First-principles data

Task: estimate the DFT (r2SCAN) result for the (0001) surface of Al4Si4C7 (R-3m).
Answer: VBM depth below vacuum 3.45 eV

Q: What does DFT (r2SCAN) give for the CuSrSF(102) surface (P4/nmm)?
A: The VBM depth below vacuum is 3.32 eV.

Q: What does r2SCAN+rVV10 give for the (110) surface of Al6Sb4Te3 (Imm2)?
A: The VBM depth below vacuum is 5.52 eV.

Q: What does DFT (r2SCAN) give for the TaKS2(0001) surface (P6_3/mmc)?
A: The VBM depth below vacuum is 2.16 eV.

Task: estimate the r2SCAN+rVV10 result for the ThOI2(0001) surface (P6_3/mmc).
Answer: VBM depth below vacuum 6.07 eV

Task: estimate the DFT (r2SCAN) result for the (10-10) surface of PrZn3P3 (P63/mmc) (remark: 4f levels left out).
Answer: VBM depth below vacuum 4.50 eV

Q: What does r2SCAN+U give for the molybdenum(III) oxide(0001) surface (R-3c)?
A: The VBM depth below vacuum is 4.66 eV.

Q: What does r2SCAN+U give for the HfCrSbO6(110) surface (P4_2nm)?
A: The VBM depth below vacuum is 6.53 eV.

Q: What does r2SCAN+rVV10 give for the (100) surface of Pd2P3S (Pbcn)?
A: The VBM depth below vacuum is 5.66 eV.

Q: What does DFT (r2SCAN) give for the Y2SbO8As(010) surface (P2/c)?
A: The VBM depth below vacuum is 7.49 eV.

When AlAs (F-43m) is measured, the ionisation energy is 6 eV.
Q: What does DFT (r2SCAN) give for the aluminum arsenide(100) surface (Pbam)?
A: The VBM depth below vacuum is 5.67 eV.

Task: estimate the DFT (r2SCAN) result for the (110) surface of orthorhombic ZnSiN2 (Pna21).
Answer: VBM depth below vacuum 5.03 eV

Q: What does DFT (r2SCAN) give for the GaIn4N5(120) surface (I-4)?
A: The VBM depth below vacuum is 5.40 eV.

Task: estimate the DFT (r2SCAN) result for the GaTl2Ge2Si2BO12(100) surface (I4_1).
Answer: VBM depth below vacuum 6.78 eV

Q: What does r2SCAN+rVV10 give for the lithium telluride(11-22) surface (P6_3/mmc)?
A: The VBM depth below vacuum is 5.11 eV.

Q: What does DFT (r2SCAN) give for the low-temperature monoclinic barium bismuthate(11-2) surface (P2_1/c)?
A: The VBM depth below vacuum is 5.00 eV.